* an isolated pair of neutral Zr and Ru atoms, lowest electronic state found, head-on collision, by centre-of-mass energy: scalar-relativistic MP2 (remark: not checked against measurements; less sure, as one determinant describes the pair poorly) distance of closest approach (at 100 eV) 1.105 Å, distance of closest approach (at 3000 eV) 0.4756 Å
* first intermediate (INT1) in the aqueous reaction of HF with Si(NH2)F2-NH2 (silicon nitride cluster model, Si-N scission), 3 further explicit waters, etchant at 1 mol/L, associative path; at this point: adduct: ωB97M-V/SMD//B3LYP-D4 Si-N Wiberg bond order (bond to the leaving group) 0.89, intrinsic atomic orbital charge on the central Si 1.93 e, intrinsic atomic orbital charge on the leaving N -1.04 e, Si-O Wiberg bond order (new bond) 0.46